Relaxed structures from a DFT study of interstitial F at the Ga core of the 30° Shockley partial in GaAs (F-43m)

They can include metastable forms and reference structures, such as a clean host or a free molecule. Learned potentials proposed many of the starting structures, and made any amorphous part.

The defect in the dipole's cell (As288FGa288, charge -2, net moment 1 μB), relaxed in r2SCAN:
577
Lattice="21.4436 -19.6645 0.9696 20.3312 19.6645 -0.8532 0 0 16.0337" pbc="T T T"
As 12.496 9.401 -0.355
Ga 28.733 10.255 -0.287
As 17.192 6.126 -0.185
Ga 26.457 6.959 -0.195
As 19.489 9.396 -0.162
As 26.434 9.406 -0.204
Ga 14.826 10.213 -0.234
Ga 21.806 10.216 -0.153
As 14.851 12.677 -0.207
As 21.913 2.853 -0.071
Ga 17.243 3.668 -0.121
Ga 24.211 3.678 -0.089
As 24.155 6.13 -0.148
Ga 19.508 6.94 -0.149
As 21.814 12.669 -0.118
Ga 17.184 13.486 -0.13
Ga 24.129 13.497 -0.145
As 24.164 15.946 -0.069
Ga 15.106 0.392 0.026
Ga 22.033 0.401 0.043
As 17.243 15.942 -0.047
Ga 19.576 16.777 -0.013
As 12.836 -0.433 0.092
Ga 12.936 -2.879 0.252
Ga 26.842 -2.866 0.254
As 29.293 -6.945 0.411
Ga 10.71 -6.165 0.436
As 10.672 -3.744 0.438
As 31.642 -3.585 0.415
Ga 31.62 -6.074 0.505
As 8.4 -6.98 0.599
Ga 6.145 -2.872 0.741
Ga 34.012 -2.814 0.877
As 6.244 -0.421 0.97
Ga 3.986 0.409 0.953
As 41.177 -0.423 1.113
Ga 38.899 0.415 1.159
As 4.241 2.868 1.219
Ga 6.619 3.643 1.317
As 34.254 -0.396 1.364
As 6.65 6.119 1.395
Ga 34.486 3.752 1.515
As 34.535 6.192 1.54
Ga 8.992 6.913 1.56
Ga 11.327 10.245 1.622
As 11.413 2.785 1.695
As 32.19 3.015 1.706
As 13.685 6.117 1.723
Ga 29.901 7.03 1.685
As 29.892 9.461 1.699
As 9.419 -0.559 1.803
Ga 13.717 3.65 1.797
As 27.622 6.144 1.797
Ga 16.007 6.936 1.803
As 16 9.397 1.782
As 22.964 9.395 1.847
Ga 18.323 10.212 1.839
Ga 25.273 10.221 1.81
As 25.27 12.665 1.844
As 18.43 2.855 1.906
As 25.382 2.861 1.918
Ga 20.736 3.671 1.921
Ga 27.679 3.688 1.857
As 20.679 6.125 1.863
Ga 22.988 6.944 1.856
As 18.342 12.669 1.874
Ga 20.665 13.492 1.896
As 30.064 -0.399 1.98
Ga 18.564 0.402 2.043
Ga 25.495 0.408 2.034
As 20.715 15.946 1.978
Ga 23.04 16.783 1.96
As 16.272 -0.416 2.061
As 23.208 -0.422 2.059
Ga 11.607 0.332 2.078
As 18.72 -16.788 2.208
Ga 21.043 -15.962 2.182
As 21.041 -3.688 2.189
Ga 16.39 -2.866 2.195
Ga 23.348 -2.874 2.197
As 21.11 -13.505 2.258
Ga 16.505 -12.66 2.313
Ga 23.437 -12.691 2.275
As 16.508 -10.214 2.331
As 23.454 -10.233 2.297
Ga 18.817 -9.403 2.291
Ga 25.781 -9.425 2.347
As 18.792 -6.953 2.269
As 25.769 -6.964 2.314
Ga 14.151 -6.135 2.328
Ga 21.101 -6.14 2.259
As 14.1 -3.692 2.264
As 28.049 -3.683 2.293
Ga 30.362 -2.814 2.334
Ga 32.215 0.652 2.328
Ga 11.873 -9.397 2.444
As 11.851 -6.959 2.445
Ga 28.092 -6.142 2.386
As 30.451 -10.267 2.49
As 32.793 -6.938 2.543
Ga 9.533 -2.859 2.458
Ga 7.245 -6.172 2.629
As 7.258 -3.745 2.704
Ga 35.137 -6.165 2.764
As 35.198 -3.709 2.851
Ga 37.554 -2.898 2.945
As 2.844 -0.418 2.961
Ga 0.566 0.415 3.024
Ga 7.563 0.362 3.002
As 37.828 -0.448 3.174
Ga 35.567 0.355 3.294
As 7.787 2.822 3.343
As 35.629 2.85 3.461
Ga 10.161 3.58 3.619
As 10.163 6.072 3.6
Ga 33.379 7.019 3.551
Ga 31.086 3.875 3.701
As 31.051 6.285 3.687
Ga 12.489 6.92 3.7
As 12.495 9.4 3.652
Ga 28.735 10.252 3.726
As 14.928 2.845 3.838
As 17.188 6.124 3.824
Ga 26.46 6.962 3.804
As 19.489 9.395 3.847
As 26.433 9.409 3.804
Ga 14.828 10.206 3.778
As 14.855 12.668 3.806
As 21.915 2.855 3.936
As 28.848 2.874 3.85
Ga 17.24 3.666 3.889
Ga 24.213 3.678 3.912
As 24.157 6.131 3.86
Ga 19.505 6.94 3.858
Ga 21.805 10.217 3.855
As 21.816 12.67 3.891
Ga 17.186 13.48 3.885
Ga 24.133 13.497 3.866
As 24.17 15.948 3.945
Ga 22.046 0.403 4.049
Ga 28.925 0.394 3.992
As 17.247 15.936 3.976
Ga 19.58 16.772 4.002
As 12.797 -0.441 4.108
As 19.754 -0.416 4.056
As 26.641 -0.417 4.065
Ga 15.081 0.393 4.051
As 22.192 -16.786 4.176
Ga 17.587 -15.958 4.234
Ga 24.534 -15.968 4.195
As 17.57 -3.686 4.2
As 24.533 -3.694 4.223
Ga 19.868 -2.867 4.179
As 17.65 -13.502 4.298
As 24.595 -13.507 4.28
Ga 19.963 -12.683 4.27
As 19.974 -10.227 4.292
Ga 15.351 -9.395 4.342
Ga 22.292 -9.414 4.297
As 15.324 -6.952 4.322
As 22.272 -6.959 4.272
Ga 17.627 -6.134 4.27
Ga 24.59 -6.149 4.302
Ga 12.933 -2.883 4.273
Ga 26.845 -2.865 4.258
Ga 26.935 -12.705 4.354
As 13.046 -10.213 4.421
As 26.956 -10.235 4.365
As 29.299 -6.94 4.415
As 31.658 -3.584 4.406
Ga 29.29 -9.42 4.469
Ga 10.691 -6.137 4.466
Ga 31.627 -6.073 4.507
As 10.647 -3.696 4.468
As 8.393 -6.979 4.615
Ga 6.162 -2.897 4.751
Ga 34.041 -2.851 4.848
Ga 32.254 0.665 4.832
As 6.309 -0.439 4.943
Ga 4.032 0.411 4.976
As 41.198 -0.429 5.14
Ga 38.93 0.416 5.201
As 4.244 2.871 5.229
As 34.369 -0.432 5.276
Ga 6.609 3.666 5.324
As 6.647 6.133 5.403
Ga 34.52 3.769 5.467
As 34.544 6.204 5.528
As 32.238 2.986 5.64
Ga 8.993 6.912 5.572
Ga 11.327 10.241 5.629
As 11.393 2.789 5.695
As 13.68 6.11 5.733
Ga 29.897 7.035 5.708
As 29.891 9.462 5.72
Ga 13.714 3.64 5.808
Ga 27.666 3.699 5.825
As 27.617 6.151 5.805
Ga 16.005 6.93 5.814
As 15.999 9.391 5.794
Ga 25.27 10.217 5.819
As 18.432 2.855 5.912
As 25.377 2.862 5.925
Ga 20.736 3.673 5.925
As 20.678 6.126 5.87
Ga 22.986 6.945 5.861
As 22.96 9.395 5.855
Ga 18.323 10.206 5.85
As 18.344 12.663 5.887
As 25.265 12.66 5.858
Ga 20.666 13.488 5.907
As 30.256 -0.342 5.973
Ga 18.58 0.403 6.038
As 20.717 15.942 5.991
Ga 23.041 16.781 5.975
As 16.299 -0.421 6.051
As 23.211 -0.42 6.076
Ga 11.584 0.348 6.09
Ga 25.499 0.41 6.052
As 18.736 -16.784 6.219
Ga 21.056 -15.958 6.196
As 21.045 -3.686 6.197
Ga 16.401 -2.871 6.196
Ga 23.353 -2.872 6.205
As 21.116 -13.501 6.267
Ga 16.516 -12.655 6.312
Ga 23.442 -12.686 6.285
As 16.512 -10.211 6.336
As 23.459 -10.227 6.306
Ga 18.821 -9.4 6.298
As 18.794 -6.95 6.276
As 25.78 -6.955 6.323
Ga 14.16 -6.147 6.331
Ga 21.104 -6.138 6.267
As 14.114 -3.704 6.266
As 28.074 -3.663 6.293
Ga 30.392 -2.782 6.317
Ga 11.881 -9.422 6.436
Ga 25.787 -9.419 6.358
As 11.867 -6.994 6.43
Ga 28.106 -6.129 6.39
As 30.451 -10.268 6.5
As 32.791 -6.942 6.548
Ga 7.24 -6.183 6.647
Ga 9.542 -2.964 6.552
As 7.242 -3.756 6.734
Ga 35.134 -6.171 6.772
As 35.189 -3.709 6.858
Ga 37.541 -2.89 6.956
As 2.851 -0.42 6.966
Ga 0.578 0.415 7.035
Ga 7.39 0.376 7.009
As 9.582 -0.607 7.066
As 37.754 -0.429 7.185
Ga 35.495 0.453 7.251
As 7.765 2.819 7.341
As 35.625 2.907 7.454
Ga 33.385 7.005 7.547
Ga 10.158 3.557 7.641
Ga 31.071 3.778 7.634
As 10.158 6.055 7.612
As 31.072 6.214 7.678
Ga 12.484 6.913 7.71
As 12.492 9.394 7.66
Ga 28.726 10.253 7.738
As 14.937 2.838 7.846
As 28.816 2.899 7.847
As 17.191 6.125 7.834
Ga 26.449 6.96 7.81
As 26.428 9.405 7.813
Ga 14.824 10.204 7.787
As 14.851 12.669 7.816
Ga 29.006 0.456 7.926
As 21.908 2.854 7.942
Ga 17.243 3.669 7.896
Ga 24.203 3.682 7.914
As 24.148 6.132 7.867
Ga 19.507 6.939 7.868
As 19.489 9.394 7.858
Ga 21.805 10.214 7.866
As 21.813 12.666 7.904
Ga 17.182 13.482 7.892
Ga 24.127 13.493 7.879
Ga 15.15 0.385 8.049
As 17.24 15.941 7.982
As 24.161 15.942 7.959
Ga 19.575 16.773 8.01
As 12.89 -0.442 8.085
As 19.743 -0.418 8.064
As 26.714 -0.408 8.056
Ga 22.03 0.402 8.053
As 22.198 -16.786 8.191
Ga 24.539 -15.969 8.213
Ga 17.608 -15.948 8.241
As 17.57 -3.688 8.209
As 24.547 -3.684 8.23
Ga 19.867 -2.869 8.186
As 17.651 -13.493 8.305
As 24.596 -13.507 8.29
Ga 19.967 -12.678 8.278
As 19.977 -10.222 8.301
Ga 15.349 -9.404 8.348
Ga 22.295 -9.41 8.306
As 15.324 -6.96 8.331
As 22.278 -6.953 8.28
Ga 17.626 -6.137 8.278
Ga 24.598 -6.143 8.309
Ga 12.953 -2.895 8.273
Ga 26.866 -2.861 8.258
Ga 26.936 -12.712 8.373
As 13.043 -10.226 8.427
As 26.956 -10.241 8.378
As 29.293 -6.945 8.424
As 31.635 -3.603 8.409
Ga 29.288 -9.426 8.479
Ga 10.733 -6.251 8.474
Ga 31.622 -6.094 8.517
As 10.719 -3.851 8.479
As 8.398 -6.987 8.627
Ga 6.138 -2.867 8.772
Ga 33.995 -2.891 8.848
As 6.224 -0.418 9.003
Ga 3.971 0.405 9.011
As 41.175 -0.426 9.139
As 34.274 -0.426 9.206
Ga 38.9 0.417 9.199
As 4.235 2.864 9.249
Ga 6.613 3.632 9.354
As 6.648 6.108 9.419
Ga 34.548 3.783 9.489
As 34.537 6.212 9.542
Ga 32.203 0.673 9.612
Ga 8.991 6.903 9.584
Ga 11.325 10.234 9.639
As 11.414 2.772 9.712
As 32.222 3.052 9.667
As 13.683 6.112 9.74
Ga 29.901 7.017 9.691
As 29.895 9.446 9.715
Ga 13.721 3.643 9.812
Ga 27.643 3.709 9.846
As 27.614 6.155 9.808
Ga 16.006 6.932 9.823
As 15.997 9.394 9.804
Ga 25.271 10.217 9.829
As 9.491 -0.625 9.931
As 18.434 2.854 9.921
As 25.363 2.861 9.924
Ga 20.737 3.672 9.935
As 20.679 6.125 9.88
Ga 22.987 6.945 9.873
As 22.962 9.394 9.866
Ga 18.321 10.208 9.859
As 18.338 12.666 9.896
As 25.27 12.66 9.865
Ga 20.66 13.487 9.917
As 30.12 -0.41 10.03
Ga 25.497 0.41 10.026
As 20.706 15.94 10.001
Ga 23.028 16.777 9.985
As 16.308 -0.423 10.076
As 23.209 -0.421 10.064
Ga 11.696 0.326 10.081
Ga 18.586 0.403 10.059
As 18.731 -16.784 10.231
Ga 21.054 -15.959 10.207
As 21.044 -3.686 10.204
Ga 16.406 -2.873 10.209
Ga 23.352 -2.872 10.21
As 21.113 -13.501 10.277
Ga 16.517 -12.656 10.324
Ga 23.44 -12.689 10.295
As 16.509 -10.212 10.346
As 23.457 -10.228 10.315
Ga 18.82 -9.4 10.307
As 18.793 -6.951 10.285
As 25.775 -6.959 10.333
Ga 14.164 -6.151 10.342
Ga 21.103 -6.139 10.274
As 14.121 -3.706 10.277
As 28.065 -3.673 10.309
Ga 25.786 -9.423 10.369
Ga 28.102 -6.141 10.404
Ga 30.403 -2.864 10.365
As 30.449 -10.276 10.509
Ga 11.889 -9.449 10.459
As 11.883 -7.027 10.466
Ga 9.572 -2.976 10.479
As 32.787 -6.949 10.559
Ga 7.243 -6.171 10.654
As 7.256 -3.743 10.732
Ga 35.127 -6.164 10.778
As 35.17 -3.697 10.866
Ga 37.526 -2.89 10.959
As 2.797 -0.424 10.989
Ga 7.541 0.314 11.075
Ga 0.532 0.415 11.052
As 37.697 -0.424 11.173
Ga 35.428 0.456 11.276
As 7.804 2.788 11.364
As 35.611 2.908 11.479
As 10.166 6.055 11.619
Ga 33.385 6.999 11.577
Ga 10.176 3.556 11.655
Ga 31.02 3.828 11.685
As 31.056 6.246 11.683
Ga 12.487 6.917 11.718
As 12.493 9.398 11.671
Ga 28.737 10.243 11.742
As 17.191 6.124 11.842
Ga 26.456 6.961 11.826
As 26.433 9.406 11.822
Ga 14.822 10.213 11.795
As 14.843 12.681 11.825
As 14.935 2.843 11.854
As 28.786 2.898 11.854
Ga 17.244 3.667 11.905
Ga 24.208 3.679 11.931
As 24.155 6.13 11.876
Ga 19.507 6.939 11.877
As 19.489 9.393 11.864
Ga 21.805 10.214 11.874
As 21.814 12.666 11.909
Ga 17.176 13.489 11.899
Ga 24.128 13.494 11.884
Ga 28.884 0.453 11.979
As 21.912 2.854 11.952
As 17.226 15.948 11.99
As 24.166 15.941 11.96
Ga 19.562 16.776 12.017
As 12.853 -0.441 12.122
As 19.756 -0.417 12.077
As 26.629 -0.423 12.055
Ga 15.12 0.39 12.053
Ga 22.046 0.402 12.061
As 22.187 -16.788 12.204
Ga 24.532 -15.969 12.226
As 17.572 -3.688 12.222
As 24.533 -3.692 12.239
Ga 19.87 -2.869 12.196
Ga 17.599 -15.95 12.253
As 17.643 -13.495 12.318
As 24.591 -13.509 12.301
Ga 19.961 -12.681 12.288
As 19.971 -10.225 12.31
Ga 22.29 -9.413 12.314
As 15.325 -6.958 12.345
As 22.27 -6.957 12.289
Ga 17.627 -6.138 12.289
Ga 24.59 -6.15 12.319
Ga 12.947 -2.892 12.274
Ga 26.849 -2.872 12.275
Ga 26.936 -12.721 12.383
As 26.954 -10.249 12.387
Ga 15.349 -9.403 12.362
As 29.291 -6.952 12.437
As 31.644 -3.618 12.443
As 13.046 -10.234 12.452
Ga 29.286 -9.431 12.487
Ga 10.719 -6.199 12.468
Ga 31.622 -6.105 12.532
As 10.693 -3.782 12.477
As 8.402 -6.989 12.629
Ga 6.145 -2.867 12.773
Ga 34.004 -2.849 12.871
As 6.241 -0.427 13.021
Ga 3.988 0.4 12.991
As 41.125 -0.422 13.149
As 34.229 -0.4 13.235
Ga 38.84 0.415 13.216
As 4.244 2.86 13.25
Ga 6.628 3.616 13.358
As 6.653 6.1 13.426
Ga 34.506 3.775 13.519
As 32.186 3.068 13.636
As 34.533 6.207 13.566
Ga 8.993 6.903 13.589
Ga 11.326 10.238 13.65
As 11.416 2.773 13.725
As 13.685 6.114 13.749
Ga 29.908 7.009 13.729
As 29.896 9.443 13.73
As 9.418 -0.579 13.759
Ga 13.718 3.645 13.823
As 27.617 6.15 13.824
Ga 16.006 6.934 13.829
As 15.999 9.396 13.808
Ga 25.274 10.22 13.837
Ga 32.143 0.673 13.877
As 18.434 2.854 13.93
As 25.369 2.858 13.942
Ga 20.739 3.671 13.946
Ga 27.653 3.702 13.885
As 20.681 6.124 13.888
Ga 22.989 6.944 13.882
As 22.964 9.395 13.873
Ga 18.322 10.21 13.864
As 18.34 12.667 13.898
As 25.273 12.664 13.871
Ga 20.662 13.49 13.921
As 30.019 -0.436 13.957
As 20.71 15.943 14
Ga 23.033 16.78 13.983
As 16.293 -0.42 14.078
As 23.201 -0.423 14.085
Ga 11.606 0.314 14.107
Ga 18.578 0.402 14.063
Ga 25.488 0.405 14.065
As 18.71 -16.788 14.246
Ga 21.038 -15.962 14.216
As 21.04 -3.688 14.216
Ga 16.398 -2.871 14.216
Ga 23.347 -2.874 14.223
As 21.105 -13.505 14.286
Ga 16.509 -12.656 14.339
Ga 23.433 -12.691 14.303
As 23.451 -10.232 14.323
Ga 18.817 -9.401 14.318
As 18.79 -6.952 14.297
As 25.767 -6.967 14.341
Ga 21.1 -6.14 14.286
As 14.111 -3.698 14.286
As 28.045 -3.689 14.321
As 16.506 -10.211 14.359
Ga 25.78 -9.429 14.375
Ga 28.091 -6.151 14.414
Ga 14.158 -6.143 14.352
Ga 30.369 -2.854 14.365
As 30.45 -10.275 14.517
Ga 11.882 -9.427 14.47
As 11.868 -6.997 14.464
Ga 9.546 -2.868 14.483
As 32.787 -6.944 14.576
Ga 7.247 -6.164 14.656
As 7.26 -3.738 14.736
Ga 35.124 -6.146 14.792
As 35.164 -3.679 14.89
Ga 37.521 -2.876 14.974
As 2.811 -0.421 14.975
Ga 0.544 0.415 15.038
Ga 7.617 0.305 15.097
As 37.663 -0.414 15.205
Ga 35.357 0.422 15.352
As 7.807 2.79 15.381
As 35.577 2.886 15.501
As 10.168 6.065 15.627
Ga 33.373 7.006 15.597
F 32.316 0.708 15.691
Ga 10.172 3.57 15.657
Ga 31.082 3.765 15.727
As 31.063 6.207 15.713
Ga 12.489 6.921 15.726
As 14.934 2.846 15.863
As 28.82 2.875 15.87
Ga 28.945 0.421 15.983
As 19.74 -0.417 16.088
As 26.658 -0.416 16.079
As 22.19 -16.787 16.203
Ga 24.534 -15.968 16.222
As 17.563 -3.685 16.232
As 24.531 -3.694 16.248
Ga 19.862 -2.869 16.207
Ga 17.562 -15.96 16.265
As 17.637 -13.503 16.328
As 24.593 -13.508 16.305
Ga 19.954 -12.686 16.298
As 19.97 -10.23 16.319
Ga 22.288 -9.416 16.323
As 22.269 -6.96 16.298
Ga 24.588 -6.151 16.327
Ga 17.621 -6.135 16.299
Ga 26.937 -12.715 16.381
As 26.955 -10.244 16.391
Ga 15.343 -9.399 16.373
As 15.317 -6.954 16.354
As 13.037 -10.219 16.464
Ga 29.287 -9.424 16.494
